Crystal, Case, Functional, Remark, Initial-state O 1s binding energy relative to the average for oxygen in the defect-free film [eV], Initial-state ΔBE(O 1s) vs. the same atom without the defect [eV]
amorphous Ga-Zn mixed oxide with a molar Ga-to-Zn ratio of 1:2, "O atom (bonded to 1 Ga and 3 Zn; 3.32 Å from the defect) at interstitial H (charge -1; as a hydroxyl; nearest metals Zn at 2.4 Å, Zn at 2.5 Å, Ga at 2.6 Å, Zn at 2.7 Å and Ga at 3.2 Å)", DFT (r2SCAN), "not checked against measurements; a learned potential made the glass; the structure isn't a minimum in HSE06; metals trap two of the electrons, and in HSE06 such forms are almost never as stable as charge +1; includes a lasting rearrangement of the glass; without the cell's charged background, about 0.2 eV higher per unit of positive charge; with the core hole its sign may differ", -0.12, 0.40
"In-Ga-Zn oxide (amorphous, 1:4:1 metal atomic ratio)", "O atom (bonded to 2 Ga and 2 Zn; 2.46 Å from the defect) at an O vacancy holding two H (charge 0; as two H on metals; the missing O was bonded to 3 Ga and 1 Zn; nearest metals Ga at 1.7 Å, Ga at 2.0 Å, Ga at 2.4 Å, Zn at 2.7 Å and Ga at 3.5 Å)", DFT (r2SCAN), not checked against measurements; a learned potential made the glass; with the core hole its sign may differ, -0.21, -0.73